First-principles data

compound, system, functional, remark, trap charge state in equilibrium with EF at Ev of 4H-SiC [e], stable charge state at the CBM of 4H-SiC [e]
Si occupying one C site near the interface between (11-20)-oriented 4H-SiC and its SiO2 overlayer, "interface 1, 3.8 Å deep in SiC (4H polytype), site with Si coordination number 4", TASK, one site in one model; shallow levels aren't counted, 1, 0.00